At the r²SCAN with HSE06's shift level, a-S$_{71}$Si$_{29}$ (remark: a learned potential made the glass) shows a refractive index at 1550 nm of 1.824.